- rhombohedral ordered Cd<sub>0.2</sub>Zn<sub>0.8</sub>S<sub>0.4</sub>Te<sub>0.6</sub>(11-20) (R3m), d<sub>slab</sub> = 4.2 Å: DFT (r2SCAN) electron affinity 3.05 eV
- MgBeZn2O4 (I-42m), (100) surface, 11.0 Å film: hybrid DFT (HSE06) electron affinity 5.00 eV
- monoclinic ordered Cs<sub>0.4</sub>Li<sub>0.6</sub>Br(010) (C2/m), d<sub>slab</sub> = 4.3 Å: PBEsol+D3(BJ) electron affinity 1.88 eV
- scheelite-type scandium vanadate(001), d<sub>slab</sub> = 7.9 Å: r²SCAN+D3(BJ)-ATM electron affinity 5.37 eV
- Mg2Cd2STe3 (Cm), (010) surface, 11.1 Å film: TASK electron affinity 2.66 eV
- orthorhombic germanium(II) oxide (Pmn2<sub>1</sub>), ultrathin sheet, 4 monolayers: r²SCAN+rVV10 electron affinity 3.55 eV
- Cs2HgF4 (I4/mmm), (001) surface, 21.4 Å film: N12-SX electron affinity 2.17 eV
- silicon ditelluride, ultrathin sheet: BLYP electron affinity 3.45 eV
- trigonal Ga<sub>3</sub>Al<sub>2</sub>SbN<sub>3</sub>As<sub>3</sub>(10-10) (P31m), d<sub>slab</sub> = 15.4 Å: DFT (r2SCAN) electron affinity 4.15 eV
- TiS<sub>2</sub>I<sub>2</sub>, ultrathin sheet: TASK electron affinity 4.83 eV
- trigonal Ca<sub>2</sub>SF<sub>2</sub>(11-20) (P-3m1), d<sub>slab</sub> = 9.7 Å: r²SCAN+D3(BJ) electron affinity 1.20 eV
- ordered In<sub>0.5</sub>Ga<sub>0.5</sub>N, film, in (100) orientation,, approximately 8 Å in thickness, {11-20}-oriented with respect to the parent hexagonal axes: DFT-LDA electron affinity 5.11 eV
- rhombohedral LuH<sub>2</sub>Br (R-3m), ultrathin sheet, 1 layer thick: r²SCAN+D3(BJ) electron affinity 3.00 eV
- SrGeSe3 (C2/m), (001) surface, 18.8 Å film: DFT (PBEsol) electron affinity 3.78 eV
- rhombohedral potassium hexafluoroarsenate(11-20) (R-3m), d<sub>slab</sub> = 7.5 Å: WC electron affinity 4.79 eV
- monoclinic ZnPSeS<sub>2</sub> (C2/m), ultrathin sheet, 1 layer thick: DFT-LDA electron affinity 4.21 eV
- wurtzite aluminum arsenide(11-20), d<sub>slab</sub> = 14.0 Å: DFT (PBEsol) electron affinity 4.04 eV; vs experiment: AlAs (F-43m): electron affinity 3.5 eV (approximate value)
- tetragonal Na<sub>5</sub>HCl<sub>4</sub>(100) (I4/mmm), d<sub>slab</sub> = 5.9 Å: DFT (PBEsol) electron affinity 1.85 eV
- triclinic CdAlCl<sub>4</sub> (P-1), ultrathin sheet, 2 monolayers: r²SCAN+rVV10 electron affinity 3.33 eV
- BaAl2Te4 (P4/nbm), (100) surface, 12.7 Å film: r²SCAN+D3(BJ) electron affinity 3.45 eV
- Zn4O3S (I-42m), (100) surface, 9.6 Å film: vdW-DF2 electron affinity 4.99 eV
- monoclinic ordered In<sub>0.5</sub>Ga<sub>0.5</sub>Se<sub>0.75</sub>Te<sub>0.25</sub> (Pm), ultrathin sheet, 1 layer thick: r²SCAN+D3(BJ)-ATM (remark: doubtful) electron affinity 4.33 eV
- rhombohedral ordered Cd<sub>0.4</sub>Hg<sub>0.6</sub>S<sub>0.4</sub>Te<sub>0.6</sub>(11-20) (R3m), d<sub>slab</sub> = 4.4 Å: DFT (PBEsol) electron affinity 3.76 eV
- In3Ga2AsSb4 (Imm2), (100) surface, 8.9 Å film: AM05 electron affinity 3.77 eV
- orthorhombic ordered Mg<sub>0.4</sub>Zn<sub>0.6</sub>S<sub>0.2</sub>Se<sub>0.8</sub>(100) (Imm2), d<sub>slab</sub> = 8.0 Å: DFT (PBEsol) electron affinity 3.69 eV
- triclinic thallium antimony sulfide(001), d<sub>slab</sub> = 11.2 Å: v2-sregTM electron affinity 3.52 eV
- MgCdZnTe3 (Imm2), (100) surface, 8.9 Å film: v2-sregTM electron affinity 3.54 eV
- rhombohedral lanthanum(III) oxide(0001) (R-3c), d<sub>slab</sub> = 5.1 Å: r²SCAN+D4 electron affinity 0.69 eV; vs experiment: La2O3 (P-3m1): electron affinity 1.9 eV
- RhTeBr, sheet: HISS electron affinity 4.06 eV
- trigonal Mg<sub>2</sub>SeI<sub>2</sub> (P-3m1), ultrathin sheet, 1 layer thick: DFT (r2SCAN) electron affinity 3.20 eV
- AuGaSe2 (Pna21), (100) surface, 10.1 Å film: TASK electron affinity 4.26 eV
- monoclinic Bi<sub>4</sub>Sb<sub>2</sub>Se<sub>4</sub>Te<sub>5</sub> (Cm), ultrathin sheet, 2 monolayers: HSEsol (remark: doubtful) electron affinity 4.64 eV